## Au2SrGe2 (I4/mmm, no. 139)
DFT (r2SCAN) results
(ρλ)_max (worst transport axis): 16.7 ×10⁻¹⁶ Ω m²

## TiO (Cm, no. 8)
r²SCAN+U results
(ρλ)_max (worst transport axis): 295 ×10⁻¹⁶ Ω m²
degree of spin polarization of the current: -27 %

## Mo3VTi (Cmcm, no. 63)
DFT (r2SCAN) results
(ρλ)_max (worst transport axis): 11.6 ×10⁻¹⁶ Ω m²

## Ga3AgY2 (Cm, no. 8)
DFT (r2SCAN) results
(ρλ)_max (worst transport axis): 24.3 ×10⁻¹⁶ Ω m²
degree of spin polarization of the current: 27 %

## Ag7Al3 (Pm)
DFT (r2SCAN) results
(ρλ)_max (worst transport axis): 14.8 ×10⁻¹⁶ Ω m²

## Ti4CN3 (R-3m, no. 166)
DFT (r2SCAN) results
(ρλ)_max (worst transport axis): 10.2 ×10⁻¹⁶ Ω m²

## NiAu4Zn3 (P4/mmm)
DFT (r2SCAN) results
(ρλ)_max (worst transport axis): 10.3 ×10⁻¹⁶ Ω m²

## CuPt2Y (P4/mmm, no. 123)
DFT (r2SCAN) results
(ρλ)_max (worst transport axis): 30.0 ×10⁻¹⁶ Ω m²

## Pd2TiZr (P21/m, no. 11)
DFT (r2SCAN) results
(ρλ)_max (worst transport axis): 22.0 ×10⁻¹⁶ Ω m²

## Al3Mg9Ba2 (C2/c, no. 15)
DFT (r2SCAN) results
(ρλ)_max (worst transport axis): 43.6 ×10⁻¹⁶ Ω m²

## Co2MnV (P4/mmm, no. 123)
DFT (r2SCAN) results
(ρλ)_max (worst transport axis): 14.5 ×10⁻¹⁶ Ω m²
degree of spin polarization of the current: -45 %

## Ag6SeF12 (R-3, no. 148)
DFT (r2SCAN) results
(ρλ)_max (worst transport axis): 135 ×10⁻¹⁶ Ω m²
degree of spin polarization of the current: -100 %

## AuRh5Fe4 (P4/mmm, no. 123)
DFT (r2SCAN) results
(ρλ)_max (worst transport axis): 27.8 ×10⁻¹⁶ Ω m²
degree of spin polarization of the current: 62 %

## NiLaSb (I41md, no. 109)
DFT (r2SCAN) results
(ρλ)_max (worst transport axis): 81.4 ×10⁻¹⁶ Ω m²

## In3AgHf2 (P4/mmm, no. 123)
DFT (r2SCAN) results
(ρλ)_max (worst transport axis): 19.0 ×10⁻¹⁶ Ω m²

## RuNi2Ta2 (P4/mbm, no. 127)
DFT (r2SCAN) results
(ρλ)_max (worst transport axis): 18.4 ×10⁻¹⁶ Ω m²